DFT results

wurtzite AlN (P63mc), Hf on Al's site next to a vacancy of N, charge +1, spin 1/2, about Cs symmetry, nucleus: N with 4 Al at 1.88 to 1.91 Å, 3.57 Å from the atom with the most spin, mean of 2 alike | HSE06 | nitrogen-14 hyperfine interaction tensor eigenvalue closest to zero 4.93 MHz | intermediate-magnitude principal value of the ¹⁴N hyperfine tensor 5.00 MHz | principal ¹⁴N hyperfine coupling constant of largest magnitude 7.23 MHz | core contribution to A_iso(¹⁴N) -0.54 MHz
wurtzite gallium(III) nitride (P63mc), Al-Li pair (Al_Ga–Li_Ga), charge 0, spin 1, about C1 symmetry, nucleus: N with 3 Ga at 1.95 Å and 1 Li at 2.32 Å, with the most spin, mean of 2 alike | HSE06 | nitrogen-14 hyperfine interaction tensor eigenvalue closest to zero -4.11 MHz | intermediate-magnitude principal value of the ¹⁴N hyperfine tensor -4.51 MHz | principal ¹⁴N hyperfine coupling constant of largest magnitude 48.7 MHz | core contribution to A_iso(¹⁴N) -18.0 MHz
cubic boron nitride, Mg-Mg pair (Mg_B–Mg_B), charge 0, spin 1, about C2v symmetry, nucleus: N with 4 B at 1.54 to 1.58 Å, 2.38 Å from the atom with the most spin, mean of 4 alike | HSE06 (remark: probably depends on the cell's size) | nitrogen-14 hyperfine interaction tensor eigenvalue closest to zero 0.46 MHz | intermediate-magnitude principal value of the ¹⁴N hyperfine tensor 0.65 MHz | principal ¹⁴N hyperfine coupling constant of largest magnitude 4.31 MHz | core contribution to A_iso(¹⁴N) -1.22 MHz